Task: estimate the r2SCAN+U result for Y₂MgMnO₆ (C2/m).
Answer: electron effective mass m* along a direction tilted 14° from the reciprocal axis a* 5.3 m0, b-axis electron effective mass 5.9 m0 and electron mass 14° off the c-axis 6.6 m0